{"formula": "AgCd", "sg": "P4/mmm, tetragonal", "xc": "SCAN", "remark": "doubtful: it includes the strain energy of another functional's geometry", "energy of mixing from Cd and Ag in the Fm-3m structure [meV/atom]": -83.11}
{"formula": "Cd7Ag", "sg": "Fm-3m", "xc": "PET-OMat-S (machine-learned potential)", "energy of mixing from Cd and Ag in the Fm-3m structure [meV/atom]": -6.730, "Poisson's ratio (Hill average)": 0.470}